DFT results

| compound | symmetry | system | method | remark | result |
|---|---|---|---|---|---|
| Ga2SbN2As | P3m1 | on the lattice of Ga2AlN2As | SOGGA | - | density of states within about 0.2 eV of the Fermi energy 0.313 states/eV per atom |
| TaKAs2 | I-42d | - | PBEsol | - | ΔHf -0.09 eV per atom |
| Sb3GaN2As2 | Cmm2 | - | PET-OMat-S (machine-learned potential) | without LO-TO splitting | highest phonon wavenumber at q = 0 (without LO–TO splitting) 500 cm-1 |
| In2Al2PBi3 | P-4m2 | - | PBEsol | - | ΔHf 0.05 eV per atom |
| BSeF | Amm2 | - | PBEsol+D3(BJ) | without LO-TO splitting | highest phonon wavenumber at q = 0 (without LO–TO splitting) 1318 cm-1 |
| Sn2SSeTe2 | C2 | - | rev-vdW-DF2 | - | calculated direct band gap 0.599 eV |
| trigonal Ge2Bi2Te5 | - | - | rVV10 | - | lowest zone-center optical phonon frequency (negative if imaginary) -55.32 cm-1 |
| Y2ScCu | P4mm | - | PBEsol | - | second-order elastic constant C13 43.36 GPa; second-order elastic constant C33 72.45 GPa; second-order elastic constant C44 36.19 GPa; direction-averaged Drude plasma frequency 3.407 eV; in-plane Drude plasma frequency 3.865 eV; bare c-axis plasma frequency ωp,c 2.224 eV |